Simulation summary

Formula & Symmetry & Functional & Remark & E$_{f}$ [eV atom⁻¹] \\
\hline
titanium tin sulfide (TiSnS) & P3m1 & GGA-PBEsol & - & -0.77 \\
Be3CdS2Se2 & R3m & GGA-PBE & doubtful: it includes the strain energy of another functional's geometry & -0.67 \\
InBPAs & Pmm2 & LAK & doubtful: it includes the strain energy of another functional's geometry & 0.06 \\
GdLa$_{3}$O$_{4}$Cl$_{4}$ & Pmm2 & PBE+U & - & -3.58 \\
K4ZnAs2 & C2221 & WC & - & -0.47 \\
HgNSe$_{3}$ & C2/m & PBE+D3(BJ) & - & 0.44 \\
GeScInSe4 & I-4m2 & GGA-PBE & doubtful: it includes the strain energy of another functional's geometry & -0.73 \\
Sn$_{3}$TeSe$_{5}$ & P3m1 & optB86b-vdW & - & -0.32 \\